rhombohedral MgBi2Te4 in R-3m, no. 166, two-dimensional crystal, 1 monolayer by HSE06+D3 => average electron effective mass 0.11 m0
Ge5SSe3Te in R3m by PBEsol (remark: doubtful: the gap is so narrow that the bands may be inverted) => average electron effective mass 0.14 m0
monoclinic K2LiBP2 in C2/m, no. 12 by AM05 => average electron effective mass 0.73 m0
tetragonal ordered PbS0.2Se0.6Te0.2 in I4mm, no. 107 by TPSS => average electron effective mass 0.59 m0
orthorhombic Lu2TlF7 in Cmmm, no. 65 by r2SCAN => average electron effective mass 0.95 m0
trigonal Pb2GeBr6 in P-31m, no. 162, two-dimensional crystal, 4 ML by r2SCAN+rVV10 => average electron effective mass 0.34 m0
Mo5Se9Te in Cm by LDA (remark: doubtful) => average electron effective mass 0.67 m0
tetragonal Cs2ZnSnSe4 in I-42m, no. 121 by GAM => average electron effective mass 0.29 m0
cubic LaLu3Al4O12 in Im-3m, no. 229 by PBEsol => average electron effective mass 0.47 m0
monoclinic BiAl3O6 in C2, no. 5 by LDA => average electron effective mass 0.67 m0
monoclinic ordered Mg0.5Cd0.5Se0.5Te0.5 in Cc, no. 9 by PBEsol => average electron effective mass 0.13 m0
Mg2Zn3STe4 in R3m by LDA => average electron effective mass 0.12 m0
rhombohedral RhTeBr in R3m, no. 160 by HLE17 => average electron effective mass 0.78 m0
orthorhombic ScOBr in Pmmn, no. 59, two-dimensional crystal, 1 monolayer by rVV10 => average electron effective mass 1.14 m0
monoclinic Cs2SrSnGeSe4 in Cm, no. 8 by revTPSS => average electron effective mass 0.41 m0
monoclinic ordered Cs0.5Rb1.5PdSe2 in Cm, no. 8 by PBEsol => average electron effective mass 0.66 m0
monoclinic ordered Mg0.5Zn0.5Te in Pm, no. 6 by r2SCAN => average electron effective mass 0.17 m0
rhombohedral Ir4SbAs3S4 in R3, no. 146 by TASK => average electron effective mass 0.75 m0
Fr4K2I3Cl3 in P-3m1 by r2SCAN => average electron effective mass 0.39 m0
tetragonal BaGaAlTe4 in P4/nbm, no. 125 by BEEF-vdW => average electron effective mass 0.28 m0
cubic TiMnPtAl in F-43m, no. 216 by PBEsol (remark: doubtful: the gap is so narrow that the bands may be inverted) => average electron effective mass 0.76 m0
tetragonal Nb2Ir2GaBi in I-42d, no. 122 by r2SCAN+rVV10 (remark: doubtful) => average electron effective mass 0.27 m0
monoclinic Mo3S3SeTe2 in Cm, no. 8 by vdW-DF3-opt1 => average electron effective mass 0.71 m0
monoclinic K2Na2ThO4 in C2/m, no. 12 by PBEsol => average electron effective mass 0.57 m0